Calculated properties

GW (G0W0@PBE) run on zinc-blende InP [F-43m] finished: calculated smallest direct gap = 1.100 eV [experiment: band gap 1.34 eV (zinc blende, 300 K)]
GGA-PBE run on B1 zinc oxide, (111) biaxial strain, ε = +2% finished: strain energy = 6.986 meV atom⁻¹, average of the two in-plane principal stresses (tension taken as positive) = 5.588 GPa
PET-MAD-S 1.6 (machine-learned potential) run on orthorhombic Ti2ZrVSi8 [Amm2] finished: lowest q = 0 optical phonon frequency ν_opt (minus sign if imaginary) = 169.8 cm-1
PET-OMat-S (machine-learned potential) run on trigonal TaAsSi [P3212] finished: formation energy per atom = -0.22 eV per atom